With r2SCAN+rVV10, we obtain for Ba2Ag5YSe5S (Cm) a formation energy of -1.20 eV/atom.